compound  case  functional  remark  electron-impact TICS at 70 eV [Å²]  electron-impact TICS at 100 eV [Å²]  electron-impact TICS at 200 eV [Å²]  electron-impact TICS at 500 eV [Å²]  electron-impact TICS at 1000 eV [Å²]
gaseous SnCl2Br  name: bromodichlorotin  binary-encounter-Bethe (BEB) theory on Hartree-Fock orbitals with an ωB97M-V threshold  not checked against measurements  13.3  12.6  9.47  5.33  3.17